Task: estimate the OFR2 result for Ba1 Ca1 O4 (space group #67) (superlattice, 2/2 stacking).
Answer: orientationally averaged effective hole mass (harmonic average) 2.665 m0

Task: estimate the PBEsol result for Al2 As1 Ga1 In1 P1 Sb2 (space group #1) (superlattice, 1/1 stacking).
Answer: orientationally averaged effective hole mass (harmonic average) 0.143 m0